Q: What does r²SCAN give for Nb4CoRh5 in P-1?
A: The principal component of the electric field gradient at the cobalt site is 2.25 ×10²¹ V/m², the EFG asymmetry (Co) is 0.47, the unsigned quadrupole coupling constant (QCC) of Co is 22.8 MHz and the highest-frequency Co NQR line is 4.78 MHz.

Task: estimate the r²SCAN result for La3MoN5 in I4/mcm.
Answer: ab-plane hole mass 0.68 m_e and c-axis hole mass m_h,c 4.8 m_e

Task: estimate the r²SCAN result for SrTl3 in Pm-3m.
Answer: bare intraband plasma frequency ħω_p 7.14 eV, first (lowest) plasmon energy 9.94 eV, LSPR quality factor −ε′/ε″ (λ = 633 nm) 2.9, solar absorptance at zero transmittance 15 %, visible light transmission (VLT) through a 10 nm film 39 % and mean imaginary part of the interband dielectric function from 800 to 2500 nm 34

Task: estimate the r2SCAN+rVV10 result for C12H19BO3 in P-1.
Answer: electron effective mass m* 4.00 m_e

Task: estimate the r2SCAN+rVV10 shifted to the HSE06 gap result for PrSm3S6 in P21/m.
Answer: RI (long-wavelength limit) 2.52, ε_inf 6.35, refractive index at 589 nm 2.71, Δn (long-wavelength limit) 0.028, Δn at 589 nm 0.039 and photon energy at which the direct absorption coefficient reaches 1 μm⁻¹ 2.39 eV

Q: What does r²SCAN give for Hf2Pd3CuAl2 in P3m1?
A: The resistivity–mean free path product along the worst axis is 57.9 ×10⁻¹⁶ Ω m².

Q: What does r²SCAN give for Y3RhGe3 in C2/m?
A: The elastic tensor component C11 is 165 GPa, the elastic tensor component C12 is 60.3 GPa, the elastic tensor component C13 is 42.0 GPa, the elastic tensor component C22 is 176 GPa, the elastic tensor component C23 is 70.8 GPa and the elastic tensor component C33 is 172 GPa.

Q: What does r2SCAN+U+rVV10 give for AgNiF2 in R-3m?
A: The DOS at E_F is 0.072 per eV per atom.

Q: What does r²SCAN give for MgInGa2 in Cmcm?
A: The bare intraband plasma frequency ħω_p is 7.56 eV, the smallest eigenvalue of the unscreened plasma frequency tensor is 5.19 eV, the first (lowest) plasmon energy is 12.48 eV, the LSPR quality factor −ε′/ε″ (λ = 633 nm) is 0.52, the solar absorptance at zero transmittance is 23 % and the visible light transmission (VLT) through a 10 nm film is 9 %.

Q: What does r²SCAN give for Nb2VPd in P4/mmm?
A: The reflectance at 450 nm is 57 %, the reflectance at 550 nm is 67 %, the reflectance at 633 nm is 65 % and the reflectance at 650 nm is 65 %.

Q: What does r²SCAN give for NiCr11S16 in C2/m?
A: The ⟨q_Bader⟩(Ni) is 0.84 e, the ⟨q_Bader⟩(Cr) is 1.35 e and the ⟨q_Bader⟩(S) is -0.98 e.

Q: What does r²SCAN give for PtGe2 in Pnnm?
A: The heat of formation is -0.32 eV per atom.